Calculated properties

LaBi₃O₄Br₄ (space group Amm2) was studied in DFT-HSE06, where its computed direct band gap equals 3.26 eV, its bandgap calculated with spin–orbit coupling (SOC) equals 2.71 eV and its computed lowest direct bandgap including spin-orbit interaction equals 2.81 eV. Within r2SCAN shifted to the HSE06 gap, K2SrBe2Cl8 (space group R-3m) is found to have a zero-frequency electronic refractive index of 1.66, an optical dielectric constant of 2.77, an optical constant n at 589 nm of 1.68, an optical anisotropy Δn in the long-wavelength limit of 0.013, a double refraction for 589 nm light of 0.013 and a constringence of 52. NiPd₂Pt₉ (space group P4/mmm) was studied in r2SCAN+SOC, where its orbital magnetic moment of nickel with spins along c equals -0.015 μ_B, its orbital magnetic moment of palladium with spins along c equals -0.031 μ_B, its orbital magnetic moment of nickel with spins along the a axis equals -0.031 μ_B and its orbital magnetic moment of palladium with spins along the a axis equals -0.034 μ_B. KCoUTe₃ (space group Cmcm) was studied in r2SCAN+rVV10, where its Co–Te nearest-neighbor distance equals 2.60 Å, its U–Te nearest-neighbor distance equals 3.04 Å and its K–Te nearest-neighbor distance equals 3.47 Å. Within DFT-r2SCAN, Y₂RuPd (space group Fm3̄m) is found to have an Y–Pd nearest-neighbor distance of 2.98 Å and an Y–Ru nearest-neighbor distance of 2.98 Å. Within r2SCAN+SOC, Na2CuH3 (space group Cmce) is found to have a spin splitting ΔEVB of 0.00 meV, a linear spin-splitting coefficient for holes of 0.00 eV Å, a SOC-induced conduction-band spin splitting of 0.00 meV and a SOC-induced spin-splitting parameter α (conduction band) of 0.00 eV Å. Within DFT-r2SCAN, Fe₄Pd₅ (space group I4/mmm) is found to have a volume per atom of 14 Å3/atom. Within DFT-HSE06, Ba₂Cu₂AmNbO₈ (space group P4/mmm) is found to have a computed direct band gap of 1.52 eV. Within DFT-r2SCAN, ordered Sr₀.₅Ca₀.₅Ge₂ (space group F4̄3m) is found to have an E_above_hull of 197 meV atom⁻¹, an energy of cohesion of 3.60 eV per atom and a calculated density of 4.98 g/cm³. BaCuZnP₂ (space group C2/m) was studied in DFT-r2SCAN, where its CIELAB lightness L* equals 62, its a* coordinate in CIELAB color space equals 2, its b* value equals -4 and its CIELAB chroma C* equals 4. Within DFT-HSE06, Na2CaGe (space group Pmmn) is found to have a computed direct band gap of 0.27 eV, a bandgap calculated with spin–orbit coupling (SOC) of 0.13 eV and a computed lowest direct bandgap including spin-orbit interaction of 0.26 eV. Within DFT-r2SCAN, W2Mo (space group Fmmm) is found to have a ρλ along the worst axis of 9.51 ×10⁻¹⁶ Ω m². Within r2SCAN+SOC, Sr₃Ir₂H₁₂ (space group P3̄m1) is found to have a r2SCAN band gap with spin-orbit coupling of 3.62 eV. Mn₃Am₂Sb₄S₁₂ (space group C2/m) was studied in DFT-r2SCAN, where its Mn–S nearest-neighbor distance equals 2.41 Å, its Sb–S nearest-neighbor distance equals 2.47 Å and its Am–S nearest-neighbor distance equals 2.89 Å. Within DFT-r2SCAN, BaCu₄Zn₉ (space group I4/mcm) is found to have a spectral width of the hyperbolic regime of 0.00 eV and an absorptive part ε2 of the interband dielectric function averaged from 800 to 2500 nm of 51. Within DFT-r2SCAN, Sc3Ru2PdGa3 (space group P-62m) is found to have an unsigned quadrupole coupling constant (QCC) of Ru of 64.5 MHz, a highest pure quadrupole resonance frequency of ruthenium of 19.3 MHz, a Vzz(Pd) of 6.85 ×10²¹ V/m², a η of the EFG at Pd of 0.00, an unsigned quadrupole coupling constant (QCC) of Pd of 109 MHz and a highest pure quadrupole resonance frequency of palladium of 32.8 MHz. Within DFT-r2SCAN, SrIrPdGaSn (space group P4/nmm) is found to have a partial DOS of Sr 4d states at EF per eV and Sr atom of 0.35, a partial DOS of Ir 5d states at EF per eV and Ir atom of 0.36, a partial DOS of Pd 4d states at EF per eV and Pd atom of 0.29, a partial DOS of Ga 4s states at EF per eV and Ga atom of 0.066, a partial DOS of Ga 4p states at EF per eV and Ga atom of 0.37 and a partial DOS of Sn 5s states at EF per eV and Sn atom of 0.065. Within DFT-r2SCAN, Cu₂GeSe₄ (space group I4̄2m) is found to have a Cu 3d electron count per atom (filled states) of 9.6, a barycentre of the filled part of the Cu 3d band referenced to the Fermi energy of -2.52 eV, a Ge 4s electron count per atom (filled states) of 1.3, a barycentre of the filled part of the Ge 4s band referenced to the Fermi energy of -9.59 eV, a Ge 4p electron count per atom (filled states) of 2.3 and a Se 4p electron count per atom (filled states) of 4.5. Within DFT-r2SCAN, Ca2InN2 (space group C2/m) is found to have a C11 of 138 GPa, a C12 of 35.7 GPa, a C13 of 39.7 GPa, a C22 of 150 GPa, a C23 of 49.5 GPa and a C33 of 158 GPa. Within r2SCAN+U, La₄Ni₃FeO₁₂ (space group P1̄) is found to have a ħω_p of 2.25 eV, an rms Fermi velocity ⟨v_F²⟩^(1/2) of 4.56 ×10⁵ m/s, a ρ0λ product of 46.6 ×10⁻¹⁶ Ω m², a lowest Drude plasma frequency of 1.71 eV, a maximum plasma energy ħω_p of 2.58 eV and a ρλ product along the best axis of 38.3 ×10⁻¹⁶ Ω m². Within DFT-r2SCAN, the Mössbauer hyperfine parameters of 99Ru in Mn₆CoRu (space group Cmmm) is found to have a Ru IS vs. Ru metal of -0.12 mm/s, a nuclear quadrupole coupling constant of ruthenium of 0.06 mm/s, a Vzz(Ru) of 0.79 ×10²¹ V/m² and a η of the EFG at Ru of 0.04. Cs3OsO5 (space group Cmcm) was studied in DFT-r2SCAN, where its Os spin moment magnitude (with SOC) equals 0.30 μ_B. Mg3Ag4Ga (space group Immm) was studied in DFT-r2SCAN, where its Mg–Ag nearest-neighbor distance equals 2.86 Å and its Mg–Ga nearest-neighbor distance equals 2.88 Å. Within DFT-r2SCAN, Ca₂AgZn₃Ge₄ (space group P4̄m2) is found to have a partial DOS of Ca 3d states at EF per eV and Ca atom of 0.21, a partial DOS of Ag 4d states at EF per eV and Ag atom of 0.090, a partial DOS of Zn 3d states at EF per eV and Zn atom of 0.014, a partial DOS of Ge 4s states at EF per eV and Ge atom of 0.045 and a partial DOS of Ge 4p states at EF per eV and Ge atom of 0.39. Within DFT-r2SCAN, SrCaPdGa (space group Amm2) is found to have a bulk elastic modulus of 34 GPa. NiAuBi₃ (space group P2₁/m) was studied in r2SCAN+rVV10, where its mean atoms-in-molecules (AIM) charge on Ni equals -0.29 e, its mean atoms-in-molecules (AIM) charge on Au equals -0.63 e and its mean atoms-in-molecules (AIM) charge on Bi equals 0.31 e. dicobalt boride (Co₂B) (space group I4/mcm) was studied in DFT-r2SCAN, where its modulus of elasticity in shear equals 133 GPa, its modulus of elasticity equals 344 GPa, its Poisson's coefficient ν equals 0.29, its calculated density equals 8.28 g/cm³, its B equals 278 GPa and its universal anisotropy factor AU equals 0.13. In experiments on it, the density is 8100 kg/m³. Hf₂Pt₂CuZn (space group Ibam) was studied in DFT-r2SCAN, where its Pt–Zn nearest-neighbor distance equals 2.63 Å, its Cu–Cu nearest-neighbor distance equals 2.65 Å and its Hf–Pt nearest-neighbor distance equals 2.70 Å. Sc₄AuZn₃ (space group P4/mmm) was studied in DFT-r2SCAN, where its Sc 3d electron count per atom (filled states) equals 2.1, its barycentre of the filled part of the Sc 3d band referenced to the Fermi energy equals -1.83 eV, its Au 5d electron count per atom (filled states) equals 9.5, its barycentre of the filled part of the Au 5d band referenced to the Fermi energy equals -5.33 eV, its Zn 3d electron count per atom (filled states) equals 9.9 and its barycentre of the filled part of the Zn 3d band referenced to the Fermi energy equals -7.35 eV. Within DFT-r2SCAN, CaPt₂ZnSi₂ (space group P3̄m1) is found to have a Bader volume averaged over Ca sites of 13.7 Å³, a Bader volume averaged over Pt sites of 25.5 Å³, a Bader volume averaged over Zn sites of 10.9 Å³ and a Bader volume averaged over Si sites of 14.8 Å³. Within DFT-r2SCAN, ordered Zr₀.₅Ti₀.₅Au₃ (space group C2/m) is found to have a Ti–Au nearest-neighbor distance of 2.83 Å, an Au–Au nearest-neighbor distance of 2.84 Å and a Zr–Au nearest-neighbor distance of 2.90 Å. Within DFT-r2SCAN, Bi₆Ti₃TeO₁₈ (space group P1) is found to have a volume per atom of 13 Å3/atom.